DFT results

## O vacancy near the interface of amorphous Al$_{2}$O$_{3}$ on monolayer WSe$_{2}$, a-Al$_{2}$O$_{3}$ side, 2.1 Å from interface 2, site with 3 Al nearest neighbors
r2SCAN+rVV10 results
remark: one site in one model; a metastable level in HSE06; not converged with the cell's size; a lower structure may be missing; the same calculation in HSE06 missed its lab check
transition level above valence band of monolayer WSe2 (+2/+1): 0.23 eV

## an O vacancy near the interface of amorphous HfO2 on monolayer WSe2, 4.6 Å into the amorphous HfO2 from interface 1, at a site bonded to 4 Hf
HSE06+D3(BJ) results
remark: one site in one model; a metastable level; this method missed its lab check
transition level above valence band of monolayer WSe2 (+1/0): 1.55 eV
transition level below conduction band of monolayer WSe2 (+1/0): 0.20 eV
transition level above valence band of amorphous HfO2 (+1/0): 3.89 eV
transition level below conduction band of amorphous HfO2 (+1/0): 1.66 eV